Computed values

gas-phase dissociation TiCp2Me⁺ → TiCpMe + Cp⁺; ωB97M-V//ωB97X-D3(BJ) (remark: not checked against measurements); 0 K dissociation energy: 5.85 eV
gas-phase dissociation SiCl2(SMe)⁺ → SiCl(SMe)⁺ + Cl; ωB97M-V//ωB97X-D3(BJ) (remark: not checked against measurements); 0 K dissociation energy: 4.51 eV
gas-phase dissociation GeF4(PMe3)⁺ (in loosely held pieces) → GeF3(PMe3)⁺ (as loosely held pieces) + F; ωB97M-V//ωB97X-D3(BJ) (remark: not checked against measurements); 0 K dissociation energy: 1.78 eV
the gas-phase dissociation SiH2Cl⁻ → SiHCl⁻ + H; ωB97M-V//ωB97X-D3(BJ) (remark: not checked against measurements); 0 K dissociation energy: 3.25 eV
gas-phase dissociation ZnMe(nBu)⁺ → Zn(nBu) + CH3⁺; ωB97M-V//ωB97X-D3(BJ) (remark: not checked against measurements); 0 K dissociation energy: 4.57 eV
gas-phase dissociation Mo(EtCp)H2⁺ (rearranged) → MoH2⁺ (rearranged) + EtCp; ωB97M-V//ωB97X-D3(BJ) (remark: not checked against measurements); 0 K dissociation energy: 4.11 eV
the gas-phase dissociation ScBr2(NH2)⁻ → ScBr(NH2) + Br⁻; ωB97M-V//ωB97X-D3(BJ) (remark: not checked against measurements); 0 K dissociation energy: 2.66 eV
gas-phase dissociation VCl3(NMe2)⁻ → VCl3 + NMe2⁻; ωB97M-V//ωB97X-D3(BJ) (remark: not checked against measurements); 0 K dissociation energy: 5.19 eV
dissociation of gaseous IrHF₃⁺ into IrF₃ and H⁺; ωB97M-V//ωB97X-D3(BJ) (remark: not checked against measurements); 0 K dissociation energy: 5.65 eV
gas-phase dissociation HNEt2⁺ → NEt2⁺ (rearranged) + H, parent molecule: diethylamine; ωB97M-V//ωB97X-D3(BJ) (remark: not checked against measurements); 0 K dissociation energy: 1.07 eV
the gas-phase dissociation SnH3Me⁺ → SnH3 + CH3⁺; ωB97M-V//ωB97X-D3(BJ) (remark: not checked against measurements); 0 K dissociation energy: 3.18 eV
gas-phase dissociation In(EtCp)Me⁺ → In(EtCp) + CH3⁺; ωB97M-V//ωB97X-D3(BJ) (remark: not checked against measurements); 0 K dissociation energy: 4.36 eV
the gas-phase dissociation CClBr2I⁻ → CClBr2 + I⁻; ωB97M-V//ωB97X-D3(BJ) (remark: not checked against measurements); 0 K dissociation energy: 0.45 eV
gas-phase dissociation MoCp(OH)2⁺ → Mo(OH)2 + Cp⁺; ωB97M-V//ωB97X-D3(BJ) (remark: not checked against measurements; a ground state's spin is unsure); 0 K dissociation energy: 5.69 eV
the gas-phase dissociation SbPhCl2⁻ → SbCl2⁻ + Ph; ωB97M-V//ωB97X-D3(BJ) (remark: not checked against measurements; a ground state's spin is unsure); 0 K dissociation energy: 2.75 eV
the gas-phase dissociation GeH3(OMe)⁺ → GeH3 + OCH3⁺ (rearranged); ωB97M-V//ωB97X-D3(BJ) (remark: not checked against measurements); 0 K dissociation energy: 1.28 eV